First-principles data

With transition-state theory with Eckart tunneling on ωB97M-V//ωB97X-D3(BJ), we obtain for the gas-phase ligand-transfer reaction leading from TiI4 + Al(N(CH3)2)3 to Ti(N(CH3)2)I3 + Al(N(CH3)2)2I (remark: not checked against measurements; part of the path wasn't followed, so the barrier may be higher; overstated, as the saddle lies below the reactants) a log10 of the bimolecular rate constant in cm³/(molecule·s) at 100 °C (high-pressure limit) of -13.6, a log10 of the bimolecular rate constant in cm³/(molecule·s) at 200 °C (high-pressure limit) of -14.1, a log10 of the bimolecular rate constant in cm³/(molecule·s) at 300 °C (high-pressure limit) of -14.3 and a log10 of the bimolecular rate constant in cm³/(molecule·s) at 400 °C (high-pressure limit) of -14.5.
With transition-state theory with Eckart tunneling on PW6B95-D3(BJ)//ωB97X-D3(BJ), we obtain for the gas-phase oxidative addition Pt(CH3)2(cod) + CH3OH → PtH(CH3O)(CH3)2(cod) (cod: 1,5-cyclooctadiene) (remark: the same calculation in ωB97M-V missed its lab check on rates; part of the path wasn't followed, so the barrier may be higher; may be far slower at low pressure) a log10 of the bimolecular rate constant in cm³/(molecule·s) at 100 °C (high-pressure limit) of -40.2, a log10 of the bimolecular rate constant in cm³/(molecule·s) at 200 °C (high-pressure limit) of -34.7, a log10 of the bimolecular rate constant in cm³/(molecule·s) at 300 °C (high-pressure limit) of -31.0 and a log10 of the bimolecular rate constant in cm³/(molecule·s) at 400 °C (high-pressure limit) of -28.5.